Computed values

harmonic transition-state theory on optB88-vdW//rev-vdW-DF2 predicts that the ring-to-chain isomerization of adsorbed C6 on Ru(10-15) (chain-C6: a chain of bare carbon atoms, ring-C6: a ring of bare carbon atoms) (remark: the same calculation in rev-vdW-DF2 missed its lab check on barriers) has a base-10 logarithm of the forward reaction rate constant in s⁻¹ at 200 °C of 9.4, a base-10 logarithm of the forward reaction rate constant in s⁻¹ at 300 °C of 10.1, a base-10 logarithm of the forward reaction rate constant in s⁻¹ at 400 °C of 10.6 and a 300 °C reverse rate constant, log10(k/s⁻¹) of -3.4.